{"formula": "α-aluminum oxide", "sg": "No. 167", "case": "nitrogen-zinc pair (N(O)–Zn(Al)), defect charge +1, electron spin 1/2, point symmetry ~C1", "xc": "r2SCAN on HSE06 geometries", "remark": "this charge is never the stable one", "total spin population on the Al atoms [electrons]": 0.01, "total spin population on the N atoms [electrons]": 0.69, "total spin population on the O atoms [electrons]": 0.27, "total spin population on the Zn atoms [electrons]": 0.03}